Within r2SCAN, an O atom (bonded to 2 In and 2 Ga; 2.33 Å from the defect) at interstitial H (charge +1; as a hydroxyl; nearest metals Ga at 2.5 Å, In at 2.7 Å, In at 2.7 Å, Ga at 2.8 Å and In at 3.1 Å) in amorphous indium-gallium oxide (1:1 In:Ga) (remark: not checked against measurements; a learned potential made the glass; without the cell's charged background, about 0.2 eV higher per unit of positive charge; with the core hole its sign may differ) is found to have a ΔE$_B$(O 1s, initial state) with respect to the pristine-film O average of 0.01 eV and an O 1s BE shift (initial state only, same atom, defective minus pristine) of -0.10 eV. Within r2SCAN, Ba on the Cd site in zinc-blende CdS is found to have a nearest-neighbor Ba-S distance (charge state +1) of 2.93 Å and a distance of the Ba atom from the lattice site, charge +1 of 1.05 Å. An ordered monolayer of the alcohol C4H10O (R-OH → RO* + ½ H2, R = butyl) on clean copper (100) surface (4.51 molecules per nm², 2 per cell) was studied in optB88-vdW on rev-vdW-DF2 geometries (remark: this kind of calculation missed its lab check; such changes were mostly too negative; noisy by about 0.05 eV), where its work-function modification Δϕ due to the coating equals -1.14 eV. Within harmonic transition-state theory on rev-vdW-DF2, the reaction (CH3)2NNH2* → N(CH3)2* + NH2* on Ir(111) precovered with 1.9 hfac per nm² (1.61 nm² cell, hfac: hexafluoroacetylacetonate) (remark: this method missed its lab check on clean surfaces' barriers; any barrier to entering the layer is left out; may be too fast, as any rise to the separated fragments isn't counted) is found to have a log₁₀ of the reaction probability per gas-surface collision at 300 °C, without blocking by the layer of 0.0.